Calculated properties

Crystal; Symmetry; System; Method; Result
PtAg; R-3m; on the lattice of PtCu; r2SCAN; "bulk resistivity × MFP, basal plane 6.697 10⁻¹⁶ Ω m²; c-axis resistivity scaling figure of merit (ρ0λ) 17.71 10⁻¹⁶ Ω m²"
C2 Ta1; #191; using the TaB2 cell parameters; PBEsol; "bulk resistivity × MFP, basal plane 4.237 10⁻¹⁶ Ω m²; c-axis resistivity scaling figure of merit (ρ0λ) 4.567 10⁻¹⁶ Ω m²"
C1 N2 Nb1 Ti2; #107; -; PBEsol; "bulk resistivity × MFP, basal plane 6.288 10⁻¹⁶ Ω m²; c-axis resistivity scaling figure of merit (ρ0λ) 20.25 10⁻¹⁶ Ω m²; Poisson's ratio (Hill) 0.235; isotropic aggregate VP 9.305 km/s; transverse elastic wave velocity in the polycrystal 5.478 km/s; ΘD (elastic) 840.5 K"
Mo; -; +1.6% equibiaxial strain in (001); r2SCAN; "bulk resistivity × MFP, basal plane 6.537 10⁻¹⁶ Ω m²; c-axis resistivity scaling figure of merit (ρ0λ) 6.285 10⁻¹⁶ Ω m²; E_strained − E_unstrained 13.23 meV per atom; ⟨σ∥⟩ (tension positive) 8.130 GPa"
Mo1 P3 Ta1 V1; #156; -; r2SCAN; "bulk resistivity × MFP, basal plane 16.02 10⁻¹⁶ Ω m²; c-axis resistivity scaling figure of merit (ρ0λ) 26.00 10⁻¹⁶ Ω m²; Poisson's ratio (Hill) 0.231; isotropic aggregate VP 6.907 km/s; transverse elastic wave velocity in the polycrystal 4.083 km/s; ΘD (elastic) 552.2 K"
C3 Hf1 Ti2; #164; -; r2SCAN; "bulk resistivity × MFP, basal plane 25.02 10⁻¹⁶ Ω m²; c-axis resistivity scaling figure of merit (ρ0λ) 23.25 10⁻¹⁶ Ω m²; Poisson's ratio (Hill) 0.202; isotropic aggregate VP 8.006 km/s; transverse elastic wave velocity in the polycrystal 4.891 km/s; ΘD (elastic) 724.4 K"
AlB2-type ScB2; #191; at 6 gigapascals; PBEsol; "bulk resistivity × MFP, basal plane 8.937 10⁻¹⁶ Ω m²; c-axis resistivity scaling figure of merit (ρ0λ) 10.84 10⁻¹⁶ Ω m²"
hcp Mg; #194; -3% equibiaxial strain in (0001); PBE; "bulk resistivity × MFP, basal plane 10.38 10⁻¹⁶ Ω m²; c-axis resistivity scaling figure of merit (ρ0λ) 8.282 10⁻¹⁶ Ω m²; ⟨σ∥⟩ (tension positive) -1.764 GPa"
Ta; Im-3m; +1% biaxial strain in the (001) plane, other dimensions held; PBEsol; "bulk resistivity × MFP, basal plane 4.261 10⁻¹⁶ Ω m²; c-axis resistivity scaling figure of merit (ρ0λ) 4.167 10⁻¹⁶ Ω m²; E_strained − E_unstrained 5.074 meV per atom; ⟨σ∥⟩ (tension positive) 4.354 GPa"
α-Ti; P63/mmc; -; r2SCAN; "bulk resistivity × MFP, basal plane 13.03 10⁻¹⁶ Ω m²; c-axis resistivity scaling figure of merit (ρ0λ) 10.61 10⁻¹⁶ Ω m²"
RuTaAl2; I4/mmm; on the lattice of TiTaAl2; PBEsol; "bulk resistivity × MFP, basal plane 7.706 10⁻¹⁶ Ω m²; c-axis resistivity scaling figure of merit (ρ0λ) 7.080 10⁻¹⁶ Ω m²"
TaMoW2; P4/mmm; -; r2SCAN; "bulk resistivity × MFP, basal plane 10.74 10⁻¹⁶ Ω m²; c-axis resistivity scaling figure of merit (ρ0λ) 10.13 10⁻¹⁶ Ω m²; Poisson's ratio (Hill) 0.306; isotropic aggregate VP 5.198 km/s; transverse elastic wave velocity in the polycrystal 2.750 km/s; ΘD (elastic) 361.2 K"